DFT results

Task: estimate the r2SCAN meta-GGA result for Pt2PdSi [C2/m].
Answer: modulus of rigidity (G) 60 GPa and Young's modulus (Y) 163 GPa

Q: What does r²SCAN+rVV10 give for Be₂Ni₃Si [#164]?
A: The modulus of rigidity (G) is 77 GPa and the Young's modulus (Y) is 206 GPa.

Task: estimate the r²SCAN+U result for FeNi₂O₂₄P₆Ti₃ [#146].
Answer: modulus of rigidity (G) 58 GPa and Young's modulus (Y) 153 GPa

Task: estimate the r²SCAN+rVV10 result for B₂Co₂Sm [#139].
Answer: modulus of rigidity (G) 108 GPa and Young's modulus (Y) 264 GPa

Task: estimate the r2SCAN meta-GGA result for Co₂Fe₅ [#166].
Answer: modulus of rigidity (G) 109 GPa and Young's modulus (Y) 276 GPa

Task: estimate the r2SCAN meta-GGA result for InIr₂O₆ [#11].
Answer: modulus of rigidity (G) 83 GPa and Young's modulus (Y) 219 GPa

Task: estimate the r²SCAN+rVV10 result for Li8In3 [R-3m].
Answer: modulus of rigidity (G) 17 GPa and Young's modulus (Y) 42 GPa

Q: What does r2SCAN meta-GGA give for PtScSi [#62]?
A: The modulus of rigidity (G) is 68 GPa and the Young's modulus (Y) is 178 GPa.